Simulation summary

formula & symmetry & theory & remark & result \\
\hline
Bi3Pd3O11 & Pn-3 & r²SCAN & the magnetic order is undecided & maximum local magnetic moment 0.09 Bohr magnetons; μ_0M_s 0.03 T; Fermi-level spin polarization magnitude 8 %; energetic preference for ferromagnetism over the lowest-lying alternative ordering 17 meV per magnetic atom \\
Ru2LiO4 & Pnma & r²SCAN & the magnetic order is undecided & maximum local magnetic moment 0.43 Bohr magnetons; μ_0M_s 0.00 T; Fermi-level spin polarization magnitude 0.00 % \\
Ni2Na2N & P4/mmm & r²SCAN & the magnetic order is undecided & maximum local magnetic moment 0.53 Bohr magnetons; μ_0M_s 0.00 T; Fermi-level spin polarization magnitude 0.00 %; energetic preference for ferromagnetism over the lowest-lying alternative ordering -3 meV per magnetic atom \\
Mn11ScGe11O36B & P1 & HSE & the magnetic order is undecided & maximum local magnetic moment 4.26 Bohr magnetons; μ_0M_s 0.08 T; energetic preference for ferromagnetism over the lowest-lying alternative ordering -23 meV per magnetic atom \\